DFT results

BN (F-43m), in tension along [100], other stresses relaxed by r2SCAN (remark: past the first instability in r2SCAN) → volumetric strain at a tensile strain of 42.5% 46.1 %, volumetric strain at a tensile strain of 45% 49.9 %, volumetric strain at a tensile strain of 47.5% 53.9 %, volumetric strain at a tensile strain of 50% 57.9 %, volumetric strain at a tensile strain of 52.5% 62.0 %
osmium (P63/mmc, #194), single-crystalline, (11-20) top surface, in-plane current with I ⟂ [0001], specularity parameter p = 0 at all surfaces by r2SCAN + a Boltzmann size-effect model → resistivity at 295 K for a film thickness of 5 nm 16.1 μΩ·cm, resistivity at 295 K for a film thickness of 10 nm 12.1 μΩ·cm, resistivity at 295 K for a film thickness of 20 nm 10.1 μΩ·cm
polar orthorhombic (Pca21) Hf0.5Zr0.5O2 with Ca on 3.12% of the cation sites and compensating vacancies on 1.56% of the O sites, (001) film at 0% biaxial strain, one quasi-random Zr16Hf15CaO63 cell, single domain, axis 1 the long one and 3 along the polarization as counted from fluorite by PBEsol (remark: not checked against measurements) → d33,f along the film normal -3.48 pm/V
pseudomorphic Re/Pd(100) by rev-vdW-DF2 (remark: the same calculation in r2SCAN+rVV10 missed its lab check on wetting) → formation energy per atom of monolayer 1 relative to the unstrained bulk metal (negative = wetting) 1.24 eV, film growth energy per atom for monolayer 2, referenced to the relaxed bulk metal -0.25 eV, change in surface energy on adding the first monolayer, relative to the bulk metal 2.60 J m-2, mean adatom binding energy in the first ML, gas-phase atom reference (positive = bound) 6.84 eV, energy per atom for the first ML to go subsurface, under the outermost substrate layer -1.29 eV
hexagonal gallium nitride, Ni interstitial defect (Ni_i), energetically preferred configuration in each charge state by r2SCAN (remark: not checked against measurements) → lowest diagonal component of the elastic dipole tensor in its principal axes, for charge state +2 and a Fermi level at the valence band edge (positive if it swells the crystal) 6.4 eV, middle principal elastic dipole moment at charge +2, Fermi level at VBM (sign convention: positive expands the crystal) 16.1 eV, largest eigenvalue of the defect force-dipole tensor at charge +2, with the Fermi level at the valence band edge (positive when the defect expands the lattice) 16.1 eV
the gas-phase reaction Si(NEt2)(OMe)3 → Si(NHEt)(OMe)3 + C2H4 by PBE0-D3(BJ) → transition-state imaginary wavenumber (magnitude) 761 cm⁻¹, breaking C-H bond length in the transition state 1.773 Å, breaking N-C bond length in the transition state 1.584 Å, N-H distance of the forming bond at the TS 1.120 Å
an adlayer of CHC on Al/Ru-terminated RuAl(110), 1.01 nm² cell by RPBE//rev-vdW-DF2 (remark: not checked against measurements) → mean reaction energy per adsorbate for forming the adlayer from CH4(g) and H2(g), at 6.9 nm⁻² 3.32 eV, mean reaction energy per adsorbate for forming the adlayer from CH4(g) and H2(g), at 7.9 nm⁻² 3.52 eV
CH3CH2CH2CH adsorbed on the Mo (110) facet by optB88-vdW//rev-vdW-DF2 (remark: the same calculation in rev-vdW-DF2 missed its lab check) → formation energy relative to CH4(g) and H2(g) 1.79 eV
Si40O70 model of amorphous SiOₓ with x = 1.75, reaction Si-Si + HF → Si-F + H-Si of one molecule with one Si-Si bond, at one representative 2.38 Å bond, attacked Si coordinated to 3 O and 1 Si, leaving Si coordinated to 3 O and 1 Si at 109°, 110° and 117° to that bond by r2SCAN+rVV10 (remark: this method missed its lab check on reaction energies; the glass is a bond-switching model) → reaction energy relative to the gas-phase molecule and the pristine glass (negative = exothermic) -1.16 eV
free-standing (101) slab of polar orthorhombic (Pca21) Hf0.5Zr0.5O2 with 16 cation layers, polarization along the c axis, alternating Hf/Zr layers, bare surfaces by r2SCAN+rVV10 (remark: not checked against measurements; it may have no barrier to the lower form; only metastable) → average bond length in cation layer 1 from the positive polar surface 2.064 Å, average bond length in cation layer 2 from the positive polar surface 2.128 Å, average bond length in cation layer 3 from the positive polar surface 2.135 Å, average bond length in cation layer 4 from the positive polar surface 2.127 Å, average bond length in cation layer 5 from the positive polar surface 2.130 Å, average bond length in cation layer 6 from the positive polar surface 2.128 Å
Cu-Al compound Cu3Al (Pmmn, #59), substitutional Cu on the Al sublattice paired with a single Al vacancy, with lattice parameters ordered a < b by PBEsol (remark: the same calculation in r2SCAN missed its lab check on diffusion in compounds; its lowest form is Cu vacancy plus 2 × Cu on Al's site) → energy barrier for migration in the a direction, Em 1.01 eV, diffusion activation energy Q along the a axis, defect formation plus migration, stoichiometric composition at 300 °C 2.75 eV, diffusion barrier along [100] with the lowest metastable state along the pathway as the energy zero 0.86 eV, activated-state energy for defect transport in the a direction, measured from the unreconstructed structure 0.75 eV, migration energy along the b axis 1.01 eV, activation energy for diffusion along b (formation + migration), stoichiometric crystal at 300 °C 2.75 eV
bare W(110) surface, reaction MoCp2H2 → MoH(C5H5)2* + H* (MoCp2H2 = bis(cyclopentadienyl)dihydridomolybdenum) at a full inhibitor layer of bis(dimethylamino)dimethylsilane (bound by SiMe2(NMe2)2 → SiC4H12N* + C2H6N*; 1.3 per nm²), less one molecule per cell,, lateral cell area: 1.48 nm² by r2SCAN+rVV10 → Mo–H distance between the reacting atoms in the transition state 2.39 Å, H–W distance between the reacting atoms in the transition state 1.82 Å
Mg + I system (two neutral atoms in free space), state: lowest found, energy reference: free atoms by scalar-relativistic CCSD(T) (remark: not checked against measurements) → interaction potential at an internuclear distance of 1.1 Å 75.09 eV, interaction potential at an internuclear distance of 1.2 Å 51.81 eV, interaction potential at an internuclear distance of 1.3 Å 36.36 eV, interaction potential at an internuclear distance of 1.4 Å 25.53 eV, interaction potential at an internuclear distance of 1.5 Å 17.64 eV, interaction potential at an internuclear distance of 1.6 Å 11.80 eV
Mg + Ca system (two neutral atoms in free space), spin treatment: unrestricted, state: lowest found by scalar-relativistic LDA (remark: unlike r2SCAN's) → net number of unpaired electrons at 2.6 Å 0.00, net number of unpaired electrons at 2.8 Å 0.00
the gas-phase ion-pair formation e⁻ + OsOCl → OsO⁺ + Cl⁻ + e⁻ by B2GP-PLYP-D3(BJ)//ωB97X-D3(BJ) (remark: not checked against measurements; a ground state's spin is unsure) → thermodynamic threshold energy at 0 K 10.09 eV
SiH2Cl* dissociation to SiHCl* + H* over Si-terminated TiSi(210) (lattice constants b < c < a) by rev-vdW-DF2 (remark: this method missed its lab check) → activation energy from the adsorbed reactant 0.33 eV
monoclinic zirconia, O-site C (C_O), energetically preferred configuration in each charge state by DD-r2SCAN (remark: its two charges lie on unlike sites or axes; not checked against measurements) → transition level ε(3+/2-) measured from the VBM 3.36 eV, pressure coefficient of ε(+3/-2) − EV 18 meV/GPa, pressure coefficient of EC − ε(+3/-2) -16 meV/GPa
aqueous conversion of [ZrCl3(H2O)4]⁺ (pentagonal bipyramidal, singlet) to [ZrCl3(H2O)5]⁺ (dodecahedral, singlet), water gained or lost referenced to the liquid by LC-ωPBE-D3(BJ)/SMD//B3LYP-D4 with no outer waters (remark: not checked against measurements) → standard Gibbs energy change at 25 °C 13.7 kJ/mol
amorphous HfO2 with 6.7 OH per 100 Å² of surface, reaction O-H* + Ru(tmm)(CO)3 → O-Ru(CO)3(tmm·H)* (Ru(tmm)(CO)3 = tricarbonyl(trimethylenemethane)ruthenium) at a full inhibitor layer of trimethoxy(propyl)silane (bound by Si(nPr)(OMe)3 + H* → SiC5H13O2* + CH4O; 2.5 per nm²), less one molecule per cell,, lateral cell area: 1.19 nm² by optB88-vdW//r2SCAN+rVV10 (remark: not checked against measurements; one patch of a glass that a learned potential made) → saddle-point energy relative to the isolated reactants 0.54 eV, activation barrier from the adsorbed state 1.44 eV, shift of the transition-state energy by the inhibitor, inhibited less uninhibited surface, each at its best site 0.28 eV
reaction RhCp(CO)2* → RhCp(CO)* + CO* on Rh(111) precovered with 12.7 H per nm², simulation cell of 1.57 nm² in the surface plane by harmonic transition-state theory on rev-vdW-DF2 (remark: this method missed its lab check on clean surfaces' barriers; may be too fast, as any rise to the separated fragments isn't counted) → lg(k_fwd/s⁻¹) at 200 °C 12.0, lg(k_fwd/s⁻¹) at 300 °C 12.2, lg(k_fwd/s⁻¹) at 400 °C 12.3, log₁₀ of the reaction probability per gas-surface collision at 300 °C, without blocking by the layer 0.0
monolayer NbOBr2 (NbOI2 type), biaxial strain ε = +1%, zero polar displacement, lattice fixed to that of the polar phase by HSE06 on r2SCAN+rVV10 geometries (remark: not checked against measurements) → E_tot − E_tot(polar) 135.39 meV per 8-atom cell
wurtzite AlN (P63mc), Be on Al's site, charge -1, no free-carrier scattering, averaged over directions by HSE06 (partly with r2SCAN force constants) + T-matrix and Boltzmann transport (remark: the same calculation in r2SCAN missed its lab check on dopants that give free carriers; the defect's scattering is probably a little low) → defect concentration at which κ_latt(300 K) is 10% below its defect-free value 3.1e+19 cm^-3, defect concentration at which κ_latt(300 K) is 50% below its defect-free value 4.8e+20 cm^-3
amorphous Si3N4 with 4.3 NH2 and 4.3 NH per nm², reaction [C4H11N]* + HfCl4 → [C4H11N]·HfCl4 at a full inhibitor layer of butylamine (bound by BuNH2 → C4H11N*; 1.7 per nm²), less one molecule per cell,, 1.16 nm² cell by optB88-vdW//r2SCAN+rVV10 (remark: not checked against measurements; its edge-sharing tetrahedra may be unusually reactive; one patch of a glass that a learned potential made; the reference layer relaxed to a lower form; the slab has a lower form) → saddle-point energy relative to the isolated reactants -0.43 eV, activation barrier from the adsorbed state 2.26 eV, reaction energy from the separated reactants to the adsorbed products -0.60 eV, overall reaction energy, separated reactants to separated products 0.73 eV
reduced-density amorphous InGaZnO4 (ρ = 4.75 g cm⁻³), O atom (bonded to 2 In and 1 Zn at 1.87 to 2.10 Å), undefected host, quenched structure no. 4 by r2SCAN (remark: such values missed their lab check; a learned potential made the glass) → ¹⁷O quadrupole coupling constant (C_Q) 5.00 MHz, EFG asymmetry parameter η 0.17